According to DFT (r2SCAN), cubic Sc2SbSe in Fd-3m, no. 227 has a shear modulus of 48 GPa and a Young's modulus of 120 GPa.
According to DFT (r2SCAN), tetragonal BaIrGe in P4/nmm, no. 129 has a shear modulus of 21 GPa and a Young's modulus of 52 GPa.